transition-state theory on rev-vdW-DF2//r²SCAN+rVV10 predicts that the reaction O-H* + AlMe3 → O-AlMe2* + CH4 (first ligand exchange) on SiO$_2$(101) in the α-cristobalite structure, with 2.4 trimethylsilyl ether (OSiMe3) groups and 2.4 OH per nm² (1.63 nm² cell) (remark: r2SCAN+rVV10 missed its lab check on barriers) has a log10 of the rate of crossing the barrier in s⁻¹ (from the gas at 1 Torr, per free site, 100 °C) of 3.5, a log10 of the rate of crossing the barrier in s⁻¹ (from the gas at 1 Torr, per free site, 200 °C) of 2.4, a log10 of the rate of crossing the barrier in s⁻¹ (from the gas at 1 Torr, per free site, 300 °C) of 1.8, a log10 of the rate of crossing the barrier in s⁻¹ (from the gas at 1 Torr, per free site, 400 °C) of 1.4, a log10 of the rate constant of crossing the barrier in s⁻¹ (from the adsorbed state, 100 °C) of 6.5 and a log10 of the rate constant of crossing the barrier in s⁻¹ (from the adsorbed state, 200 °C) of 7.6.

transition-state theory on HSE06-D3(BJ)//r²SCAN+rVV10 with a ωB97M-V cluster correction gives the etch step (*Si)SiF3 + Br(g) → *Si• + SiBrF3(g) (Br• breaking the last Si-Si back bond; once the site has reacted with 2 F2) on Si(100)-(2×1), with one F on each dimer atom (1.18 nm² cell) (remark: r2SCAN+rVV10 missed its lab check on barriers; a barrierless path may exist; its electronic state is in doubt; semilocal DFT tends to lower or remove radicals' barriers; without the halogen atom's spin-orbit coupling) a log10 of the rate of crossing the barrier in s⁻¹ (from the gas at 1 Torr, per free site, 25 °C) of -3.8, a log10 of the rate of crossing the barrier in s⁻¹ (from the gas at 1 Torr, per free site, 250 °C) of -0.4 and a log10 of the rate of crossing the barrier in s⁻¹ (from the gas at 1 Torr, per free site, 600 °C) of 1.4.

transition-state theory on RPBE//r²SCAN+rVV10 gives the reaction GeH3CH3(g) → GeH2CH3* + H* (dissociative adsorption; GeH2CH3 goes to the Ge rest atom and H to the Ge adatom) at an adatom and the nearest rest atom (bare Ge and bare Ge) on clean Ge(111)-(2×2) with adatoms (1.66 nm² cell) (remark: r2SCAN+rVV10 missed its lab check on barriers; a lower path may exist) a log10 of the rate of crossing the barrier in s⁻¹ (from the gas at 1 Torr, per free site, 300 °C) of -9.2, a log10 of the rate of crossing the barrier in s⁻¹ (from the gas at 1 Torr, per free site, 400 °C) of -7.6 and a log10 of the rate of crossing the barrier in s⁻¹ (from the gas at 1 Torr, per free site, 500 °C) of -6.4.